{"compound": "Al1 N1", "system": "Hf(Al)-Mg(Al), charge -1, spin 1/2, about Cs symmetry, nucleus: Al with 4 N at 1.87 to 1.90 Å, 5.27 Å from the atom with the most spin", "method": "hybrid DFT (HSE06)", "remark": "rough, as it's sensitive to the k-mesh; the isotropic part lacks core polarization", "isotropic ²⁷Al HFCC [MHz]": 20.2, "²⁷Al dipolar hyperfine coupling b (A∥ = a_iso + 2b) [MHz]": 0.98}